DFT results

Sb at the bcc Mo Σ9 (221)[1-10] symmetric tilt GB, solute on the most highly compressed Mo site, 0.89 nm² of boundary per solute atom by r²SCAN (remark: this method missed its lab check) → energy change on moving the solute from a substitutional site in bulk Mo to the segregation site -0.59 eV